First-principles data

[r2SCAN meta-GGA] BaSrRu2O6 in P4/mmm: density of states within about 0.2 eV of the Fermi level = 0.248 states/eV per atom, spin polarisation near the Fermi level = -61.46 %
[DFT (PBEsol)] TiSn2S3Se3, sheet, +0.5% uniaxial strain along a shortest lattice vector: energy relative to the unstrained cell = 0.132 meV/atom, uniaxial stress, positive in tension = 0.265 N/m